DFT results

[transition-state theory on optB88-vdW//r2SCAN+rVV10] a-Si3N4 with 4.3 NH2/nm² and 4.3 NH/nm², tricarbonyl(trimethylenemethane)ruthenium adsorbed on a full inhibitor layer of phenol (bound by phenol → C6H5O* + H*; 1.7 per nm²), 1.16 nm² periodic slab model (remark: not checked against measurements; one patch of a glass that a learned potential made; the slab has a lower form; with estimated vibrations): molecular desorption activation energy from the local Arrhenius slope at 250 °C = 0.84 eV, log10 of the molecular desorption rate constant in s⁻¹ at 150 °C = 7.6, log10 of the molecular desorption rate constant in s⁻¹ at 250 °C = 9.5, log10 of the molecular desorption rate constant in s⁻¹ at 350 °C = 10.8
[transition-state theory on optB88-vdW//r2SCAN+rVV10] clean Ru(0001), bis(cyclopentadienyl)nickel adsorbed on a full inhibitor layer of aniline (bound by aniline → C6H6N* + ½ H2; 1.9 per nm²), 1.57 nm² surface unit cell, gas-phase pressure of 10 Pa (remark: not checked against measurements; with estimated vibrations): log10(equilibrium coverage) of the molecularly adsorbed species at 250 °C, as a fraction of sites and with reactions neglected = -4.4
[transition-state theory on ωB97M-V//r2SCAN+rVV10] product state of O-H* + Ru(EtCp)(NC4H4) → O-Ru(EtCp)* + pyrrole on a-SiO2 at 4.1 OH nm⁻², reaction Ru(EtCp)* + H2 → RuH(EtCp)* + H* (with that H on an atom that held the fragment), 1.45 nm² surface unit cell, gas-phase pressure of 10 Pa (remark: not checked against measurements; no saddle was found; one patch of a glass that a learned potential made; the precursor's own reaction is doubtful; the product can fall back, so it assumes a further step that takes 1 s; the slab has a lower form): log10 of the site-normalised net rate (s⁻¹) at 150 °C, parallel reactions not considered = -17.6, log10 of the site-normalised net rate (s⁻¹) at 250 °C, parallel reactions not considered = -16.3, log10 of the site-normalised net rate (s⁻¹) at 350 °C, parallel reactions not considered = -15.4, log10 of the site-normalised net rate (s⁻¹) at 450 °C, parallel reactions not considered = -14.7
[r2SCAN+rVV10] amorphous HfO2 with 6.7×10¹⁴ OH/cm², reaction Hf(NMe2)4 → HfC8H24N4(H)* (in which the surface's O-H bond parts, with what it took from the surface in brackets; Hf(NMe2)4 = tetrakis(dimethylamido)hafnium) at a full inhibitor layer of dichlorodimethylsilane (bound by SiMe2Cl2 + H* → SiC2H6Cl* + HCl; 3.3 per nm²), less one molecule per cell,, 1.19 nm² periodic slab model (remark: not checked against measurements; a product has no bond to the surface, and might desorb; one patch of a glass that a learned potential made): reaction energy from the separated reactants to the adsorbed products = -0.60 eV
[transition-state theory on r2SCAN+rVV10] clean Rh(111), MoO2Cl2 adsorbed on a full inhibitor layer of aniline (bound by aniline → C6H6N* + ½ H2; 3.0 per nm²), 0.99 nm² surface unit cell, gas-phase pressure of 10 Pa (remark: not checked against measurements; r2SCAN+rVV10's magnetism here may be an artefact; with estimated vibrations): log10(equilibrium coverage) of the molecularly adsorbed species at 400 °C, as a fraction of sites and with reactions neglected = -5.7
[r2SCAN+rVV10] clean Mo(110), reaction MoCl5 → MoCl4* + Cl* at a full inhibitor layer of 1,3-diisopropylimidazol-2-ylidene (bound by IiPr → C9H15N2* + ½ H2; 2.0 per nm²), 1.54 nm² periodic slab model (remark: not checked against measurements; the reference layer relaxed to a lower form): reaction energy from the separated reactants to the adsorbed products = -2.96 eV
[transition-state theory on rev-vdW-DF2//r2SCAN+rVV10] a-MoO3 with 4.1 OH/nm² (Mo native oxide model), reaction Mo(PhEt)2 → Mo(PhEt)* + PhEt (Mo(PhEt)2 = bis(ethylbenzene)molybdenum), 1.46 nm² surface unit cell, gas-phase pressure of 10 Pa (remark: this method missed its lab check on sticking probabilities; a lower path may exist; an upper limit; from a constrained structure, not a true saddle; one patch of a glass that a learned potential made; the final products' energy is unknown; the product isn't quite the equation's; with estimated vibrations): log10 of the site-normalised net rate (s⁻¹) at 150 °C, parallel reactions not considered = 2.1, log10 of the site-normalised net rate (s⁻¹) at 250 °C, parallel reactions not considered = 3.8, log10 of the site-normalised net rate (s⁻¹) at 350 °C, parallel reactions not considered = 4.1, log10 of the site-normalised net rate (s⁻¹) at 450 °C, parallel reactions not considered = 4.0
[transition-state theory on r2SCAN+rVV10] clean TiN(100) surface, reaction C8H18O3P* + H2 → OctPO3H2 + H* at a full inhibitor layer of octylphosphonic acid (bound by OctPO3H2 → PC8H18O3* + ½ H2; 5.0 per nm²), 1.78 nm² surface unit cell, gas-phase pressure of 10 Pa (remark: this method missed its lab check on layers' densities and losses; the saddle may be that of another motion): activation energy of the reaction from the adsorbed state, from the local Arrhenius slope at 250 °C = 1.66 eV, log10 of the prefactor of the reaction from the adsorbed state in s⁻¹ at 250 °C = 12.5, lg(k/s⁻¹) for the reaction starting from the adsorbed state, 250 °C = -3.5, log10 of the backward rate constant (s⁻¹) at 250 °C = 10.7, decadic logarithm of the reaction probability per incident molecule at 250 °C = -35.6
[transition-state theory on optB88-vdW//r2SCAN+rVV10] clean Pt(111), reaction Hf(NMe2)4 → Hf(NMe2)3* + NMe2* (Hf(NMe2)4 = tetrakis(dimethylamido)hafnium) at a full inhibitor layer of pyridine (bound by pyridine → C5H4N* + ½ H2; 4.2 per nm²), less one molecule per cell,, 1.67 nm² surface unit cell, gas-phase pressure of 10 Pa (remark: not checked against measurements; from a constrained structure, not a true saddle; the product can fall back, so it assumes a further step that takes 1 s; with estimated vibrations): log10 of the site-normalised net rate (s⁻¹) at 150 °C, parallel reactions not considered = -29.9, log10 of the site-normalised net rate (s⁻¹) at 250 °C, parallel reactions not considered = -27.7, log10 of the site-normalised net rate (s⁻¹) at 350 °C, parallel reactions not considered = -26.2
[r2SCAN+rVV10] bare Cu(111), reaction HfCp2Me2 → HfC11H13* + CH3* (HfCp2Me2 = bis(cyclopentadienyl)dimethylhafnium) at a full inhibitor layer of aniline (bound by aniline → C6H6N* + ½ H2; 5.4 per nm²), 1.48 nm² cell (remark: not checked against measurements; a surface atom is drawn up, over an unknown barrier; the top may be a constrained point on the way into the layer): ETS − E(separated reactants) = 4.28 eV, ΔETS = ETS(with inhibitor) − ETS(without inhibitor), best site on each surface = 4.61 eV
[transition-state theory on optB88-vdW//r2SCAN+rVV10] hydroxylated hexagonal La2O3(0001) (10.0 OH/nm²), tricarbonyl(2,3-dimethylbutadiene)ruthenium adsorbed, 1.20 nm² surface unit cell, gas-phase pressure of 10 Pa (remark: not checked against measurements; the slab has a lower form; the surface has many forms, and lower ones may exist): log10(equilibrium coverage) of the molecularly adsorbed species at 250 °C, as a fraction of sites and with reactions neglected = -6.2
[transition-state theory on HSE06-D3(BJ)//r2SCAN+rVV10] bare amorphous Al2O3 surface, reaction [C6H5N]H* + Ru(EtCp)2 → [C6H5N]Ru(EtCp)* + EtCpH (Ru(EtCp)2 = bis(ethylcyclopentadienyl)ruthenium) at a full inhibitor layer of aniline (bound by aniline → C6H6N* + H*; 2.7 per nm²), 1.11 nm² surface unit cell, gas-phase pressure of 10 Pa (remark: not checked against measurements; one patch of a glass that a learned potential made; the separated products may be too high; with estimated vibrations): kB T² d ln k_des/dT for the gaseous product at 250 °C = 0.60 eV, common logarithm of k_des in s⁻¹ for the volatile product at 250 °C = 12.2
[optB88-vdW//r2SCAN+rVV10] amorphous Ta2O5 with 4.7 OH per nm², reaction O-H* + MoCl5 → O-MoCl4* + HCl at a full inhibitor layer of butanethiol (bound by BuSH + OH* → C4H9S* + H2O; 3.1 per nm²), less one molecule per cell,, 1.27 nm² cell (remark: not checked against measurements; from a constrained structure, not a true saddle; one patch of a glass that a learned potential made; the products lie above the transition state; the slab has a lower form): ETS − E(separated reactants) = -0.59 eV, ΔETS = ETS(with inhibitor) − ETS(without inhibitor), best site on each surface = 1.52 eV
[rev-vdW-DF2//r2SCAN+rVV10] distorted bare cubic TaN(100) surface, HfCl4 adsorbed on a full inhibitor layer of bis(dimethylamino)dimethylsilane (bound by SiMe2(NMe2)2 → SiC4H12N* + C2H6N*; 1.3 per nm²), 1.54 nm² periodic slab model (remark: not checked against measurements; its electronic state is in doubt; the ideal slab's distortion is peculiar to this cell): molecular adsorption energy (negative if bound) = -1.31 eV
[transition-state theory on HSE06-D3(BJ)//r2SCAN+rVV10] native oxide of tungsten, modeled as amorphous WO3 with 4.1 OH per nm², H2O adsorbed on a full inhibitor layer of 3-hexyne (bound by hexyne + H* → C6H11*; 2.7 per nm²), 1.46 nm² surface unit cell, gas-phase pressure of 10 Pa (remark: r2SCAN+rVV10 missed its lab check on layers' densities and losses; one patch of a glass that a learned potential made): log10(equilibrium coverage) of the molecularly adsorbed species at 250 °C, as a fraction of sites and with reactions neglected = -8.7
[HSE06-D3(BJ)//r2SCAN+rVV10] hydroxylated monoclinic ZrO2(-111), with 4.5 bridging OH per nm², carrying the product of O-H* + Mo(NMe2)4 → O-Mo(NMe2)3* + HNMe2, reaction Mo(NMe2)3* + H2 → MoH(NMe2)2* + HNMe2 (with further changes of bonds), 1.33 nm² periodic slab model (remark: not checked against measurements; a structure isn't fully relaxed; the precursor's own reaction is doubtful): reaction energy from the separated reactants to the adsorbed products = -0.07 eV
[transition-state theory on rev-vdW-DF2//r2SCAN+rVV10] Ge(100)-(2×1) with two H per dimer, one on each dimer atom, reaction AsH3 → AsH2* + H*, 1.28 nm² surface unit cell, gas-phase pressure of 10 Pa (remark: this method missed its lab check on sticking probabilities; with estimated vibrations): lg(k/s⁻¹) for the reaction starting from the adsorbed state, 250 °C = -5.2
[transition-state theory on optB88-vdW//r2SCAN+rVV10] clean W(110), isopropoxodimethylaluminium adsorbed on a full inhibitor layer of butanethiol (bound by BuSH → C4H9S* + ½ H2; 6.1 per nm²), 1.48 nm² surface unit cell, gas-phase pressure of 10 Pa (remark: not checked against measurements; with estimated vibrations): log10(equilibrium coverage) of the molecularly adsorbed species at 250 °C, as a fraction of sites and with reactions neglected = -9.4
[r2SCAN+rVV10] (2×1)-reconstructed Si(100) with each dimer capped by one NH2 and one H (NH2 groups all on the same side of the row), MoO2Cl2 adsorbed, 1.18 nm² periodic slab model (remark: not checked against measurements): molecular adsorption energy (negative if bound) = -1.23 eV
[transition-state theory on optB88-vdW//r2SCAN+rVV10] OH-covered wurtzite CoO(0001) (5.7 bridging OH/nm²) as a model for the native oxide on Co, MoCl5 adsorbed on a full inhibitor layer of butylphosphonic acid (bound by BuPO3H2 → PC4H10O3* + H*; 2.8 per nm²), less one molecule per cell,, 1.40 nm² periodic slab model (remark: not checked against measurements; its electronic state is in doubt; this method nearly closes the oxide's gap; with estimated vibrations): molecular desorption activation energy from the local Arrhenius slope at 400 °C = 1.94 eV, log10 of the molecular desorption rate constant in s⁻¹ at 250 °C = -1.0, log10 of the molecular desorption rate constant in s⁻¹ at 400 °C = 3.1, log10 of the molecular desorption rate constant in s⁻¹ at 550 °C = 5.8
[r2SCAN+rVV10] AlN(0001), with NH2 on three in four of the top Al atoms and NH3 on the rest, carrying the product of N-H* + Ru(acac)2(CO)2 → N-Ru(acac)(CO)2* + Hacac, reaction Ru(acac)(CO)2* + H2 → RuH(CO)2* + Hacac, 1.00 nm² periodic slab model (remark: not checked against measurements; the polar slab has an unscreened field; the precursor's own reaction is doubtful): reaction energy from the separated reactants to the adsorbed products = -0.52 eV, overall reaction energy, separated reactants to separated products = 0.34 eV, E_des of the gaseous product = 0.85 eV